Y3Ru2In (space group P4/mmm), +1% biaxial strain in the (110) plane | PBEsol | lowest optical-branch frequency at the BZ center (negative for an imaginary mode): 61.66 cm-1
Ba3V2O8 (space group R-3m), -0.75% uniaxial strain along [1-100] | PBEsol | lowest optical-branch frequency at the BZ center (negative for an imaginary mode): 30.30 cm-1 | average ε∞: 4.039 | n∞ (orientational average): 2.010
ordered SnPbS1.5Se0.5 (space group Cm) | r2SCAN | lowest optical-branch frequency at the BZ center (negative for an imaginary mode): 27.91 cm-1
orthorhombic zirconium(IV) molybdate, +2% uniaxial strain along [010] | PBEsol | lowest optical-branch frequency at the BZ center (negative for an imaginary mode): 30.28 cm-1 | average ε∞: 3.719 | n∞ (orientational average): 1.928
Mg2Pd3Sn2 (space group R3m) | PET-OMAD-S (machine-learned potential) | lowest optical-branch frequency at the BZ center (negative for an imaginary mode): 70.30 cm-1
VMnRu2 (space group P4/mmm) | MACE-MPA-0 (machine-learned potential) | lowest optical-branch frequency at the BZ center (negative for an imaginary mode): 83.73 cm-1
Ti4Ta4SiGe3 (space group Amm2) | r2SCAN | lowest optical-branch frequency at the BZ center (negative for an imaginary mode): -45.13 cm-1
Mg2ScZrAu2Ag2 (space group P-4m2) | PET-OMat-S (machine-learned potential) | lowest optical-branch frequency at the BZ center (negative for an imaginary mode): 34.43 cm-1
ordered Hg0.2Zn0.8Te (space group R3m), -1.5% uniaxial strain along [1-100] | PBEsol | lowest optical-branch frequency at the BZ center (negative for an imaginary mode): 20.30 cm-1
ordered FrBa0.5Sr0.5F3 (space group Fm-3m), +1% biaxial strain in the (111) plane | HSE06 | lowest optical-branch frequency at the BZ center (negative for an imaginary mode): -60.89 cm-1
molybdenum diphosphide (space group C2/m) | r2SCAN | lowest optical-branch frequency at the BZ center (negative for an imaginary mode): 187.8 cm-1
ordered Cd0.75Zn0.25Te (space group R3m) | r2SCAN | lowest optical-branch frequency at the BZ center (negative for an imaginary mode): 24.77 cm-1 | mean κ_lat (T = 300 K): 3.984 W/m·K | κL (⊥ c, 300 K): 4.081 W/m·K | lattice thermal conductivity (κxx + κyy + κzz)/3 at room temperature with one isotope per element: 4.046 W/m·K
GaAl2Ge (space group R3m) | PET-OMat-S (machine-learned potential) | lowest optical-branch frequency at the BZ center (negative for an imaginary mode): 123.0 cm-1
IrPdNi2Si2 (space group P4mm) | HSE06 | lowest optical-branch frequency at the BZ center (negative for an imaginary mode): 119.3 cm-1
Rb2CaMgF6 (space group Fm-3m), at 1.5 GPa | HSE06 | lowest optical-branch frequency at the BZ center (negative for an imaginary mode): 79.97 cm-1
GeSi6C (space group P3m1) | HSE06 | lowest optical-branch frequency at the BZ center (negative for an imaginary mode): 67.81 cm-1